wurtzite AlN in P63mc, Li on Al's site next to Ti on Al's site, charge 0, spin 1/2, about Cs symmetry
functional: HSE06
total spin population on the Al atoms: 0.00 electrons
total spin population on the Li atoms: 0.02 electrons
total spin population on the N atoms: 0.97 electrons
total spin population on the Ti atoms: 0.00 electrons

α-aluminum(III) oxide, (F_O–F_O) defect complex, charge +1, spin 1/2, about C2 symmetry
functional: HSE06
remark: this charge is never the stable one
total spin population on the Al atoms: 0.50 electrons
total spin population on the F atoms: 0.25 electrons
total spin population on the O atoms: 0.25 electrons